{"formula": "LiMgScWN4", "sg": "Pc", "xc": "DD-r2SCANH with spin-orbit coupling", "minimum direct energy gap less the fundamental gap with the dielectric-dependent hybrid DD-r²SCANH [eV]": 0.40}
{"formula": "PmCu2BS4", "sg": "I-42m", "case": "(103) surface", "xc": "r2SCAN", "surface energy γ [J/m2]": 0.63}
{"formula": "Ba3 Ca3 Sr1", "sg": "R3", "xc": "r2SCAN, from the Fermi surface", "direction-averaged plasma frequency [eV]": 0.76}
{"formula": "Au2 Ca1 O4", "sg": "I4₁/a", "xc": "r2SCANh", "calculated minimum direct band gap [eV]": 3.01, "calculated electronic band gap Eg with SOC included [eV]": 2.84, "density [g cm⁻³]": 9.15, "E_compound − E_competing phases [meV per atom]": -218}
{"formula": "Cu4 Ge1", "sg": "I4/m", "case": "(110)-oriented surface", "xc": "r2SCAN", "WF [eV]": 4.73}
{"formula": "hexagonal La2O3", "sg": "P-3m1", "expt.": "density 6.51 g/cm³ (hexagonal, X-ray); La2O3 (C-form, Ia-3): optical gap 5.6 eV (film, onset of strong absorption, UV absorption edge)", "xc": "HSE06", "calculated minimum direct band gap [eV]": 5.40, "density [g cm⁻³]": 6.62, "E_compound − E_competing phases [meV per atom]": 19}
{"formula": "Ca1 Na6 O8 Pd1 Sc2", "sg": "P1̄", "xc": "the Bethe-Salpeter equation (on r2SCAN's bands)", "S1 exciton binding energy (BSE) [eV]": 2.290, "energy of the lowest singlet exciton relative to the lowest triplet [meV]": 445.1, "polarization-maximized oscillator strength of the lowest bright excitonic transition [per nm³]": 1.8, "total oscillator strength per unit volume of the lowest-energy bright exciton [per nm³]": 0.59, "energy difference ΔE between the first non-dark singlet state and the lowest singlet state [meV]": 1231, "energy of the first bright exciton relative to the lowest singlet exciton [meV]": 1708}
{"formula": "HfSn2O4", "sg": "P42/mbc", "xc": "r2SCAN+rVV10", "calculated band gap [eV]": 2.07}
{"formula": "Ag1 Ca4 Pd3", "sg": "Im3̄m", "xc": "r2SCAN", "volume per atom [Å3/atom]": 22.3}
{"formula": "LiMoO2", "sg": "P-1", "xc": "strained cells' stresses (r2SCAN)", "P-wave modulus (AMSET input) [GPa]": 299}
{"formula": "BaC2O5", "sg": "Pc", "case": "gap: HSE06, wavelength: 266, thickness: 500", "xc": "an independent-particle absorption spectrum (r2SCAN, shifted to HSE06's gap)", "calculated optical absorption edge minus bandgap [eV]": 0.16, "n at 266 nm": 1.67, "double refraction for 266 nm light": 0.285}
{"formula": "BaSr3Mn4O12", "sg": "Im-3m", "xc": "r2SCAN+U", "volume per atom [Å3/atom]": 11.2}
{"formula": "Ag₂F (disilver monofluoride)", "sg": "R3̄m", "case": "spin-orbit: if heavy", "xc": "r2SCAN", "r2SCAN resistivity of a square wire of width 8 nm at room temperature, including any spin-orbit correction [micro-ohm cm]": 23.4}
{"formula": "Ge1 S4 Zn2", "sg": "I4̄", "xc": "an optimally tuned hybrid (PBE-based, with a spin-orbit correction)", "calculated difference between the minimum direct gap and the fundamental gap with the optimally tuned hybrid functional [eV]": 0.00}
{"formula": "B4 Ir1 W1", "sg": "P6̄m2", "xc": "r2SCAN", "magnetic moment per atom [μB per atom]": 0.00}
{"formula": "Co4 Fe3 Si1", "sg": "Im3̄m", "xc": "r2SCAN", "density [g cm⁻³]": 7.96, "E_compound − E_competing phases [meV per atom]": 23, "E_coh [eV atom⁻¹]": 4.99, "density of states at the Fermi level [per eV per atom]": 0.29}